Calculated properties

[PET-MAD-S 1.6 (machine-learned potential)] Cu3Ni3In2Sb2 (Pmm2, No. 25), (001) biaxial strain, ε = -1.2%: average volume per atom = 16 Å³/atom
[MACE-MPA-0 (machine-learned potential)] Zn4SeTe3 (P-4m2, No. 115): average volume per atom = 28 Å³/atom